Calculated properties

| compound | symmetry | system | theory | result |
|---|---|---|---|---|
| InGaMgO4 | No. 160 | +1.2% shear strain between [1-100] and [0001] | PET-MAD-S 1.6+D3(BJ) (machine-learned potential) | energy relative to the unstrained cell 0.356 meV/atom; shear stress 0.861 GPa |
| Mg5S3Se2 | R3m | - | MACE-MPA-0 (machine-learned potential) | elastic constant C44 16.39 GPa |
| ordered Ta0.5Nb0.5C | No. 187 | on the lattice of TaNbN2 | r²SCAN | lowest optical phonon at the zone centre (negative if imaginary) 139.6 cm⁻¹ |
| Ga2AsBi | No. 115 | - | r²SCAN | volume 22.7 Å³ per atom |
| CoPt2NiSi2 | No. 160 | - | r²SCAN | energy of formation -0.14 eV per atom |
| In2GaAlO6 | Cm | -1.2% biaxial strain in the (100) plane | r²SCAN | lattice constant a 12.45 Å; lattice constant b 3.158 Å; lattice constant c 5.876 Å; density 6.101 g/cm³; mean distance to the nearest neighbour 1.911 Å; shortest distance from Al to its first shell of neighbours 1.759 Å |
| In2GaAl5N8 | No. 156 | +1.6% biaxial strain in the (0001) plane | GGA-PBE | mean electron mass 0.22 electron masses |
| 2H-CuAlO2 | P63/mmc | +2.4% biaxial strain in the (0001) plane | GGA-PBEsol | strain normal to the (0001) plane -0.788 % |